* Sr2CoTaO6 (Fm-3m): r2SCAN net magnetic moment μ 0.00 Bohr magnetons per atom
* MnAl7Nb8O31F (P1): r2SCAN (remark: the magnetic order is undecided) net magnetic moment μ 0.10 Bohr magnetons per atom
* GaSn2Bi (I-42d): r2SCAN net magnetic moment μ 0.00 Bohr magnetons per atom
* Ra9Sn4O17 (I-4): r2SCAN net magnetic moment μ 0.00 Bohr magnetons per atom
* VOsIrZn (F-43m): r2SCAN net magnetic moment μ 0.00 Bohr magnetons per atom
* Cu3Te (R-3m): r2SCAN net magnetic moment μ 0.00 Bohr magnetons per atom
* Ag8Cu7Al16RhS32 (P-42m): r2SCANh net magnetic moment μ 0.03 Bohr magnetons per atom
* MoRe16OsAs42 (Cm): r2SCAN+rVV10 net magnetic moment μ 0.00 Bohr magnetons per atom
* TiCoAs (Pnma): r2SCAN net magnetic moment μ 0.00 Bohr magnetons per atom
* Ba31O30(OH)Br (C2): r2SCAN net magnetic moment μ 0.00 Bohr magnetons per atom
* Ca4ZnO5 (I4): HSE06 net magnetic moment μ 0.00 Bohr magnetons per atom
* Cd4Al6Te13 (I-43m): HSE06+D3 net magnetic moment μ 0.00 Bohr magnetons per atom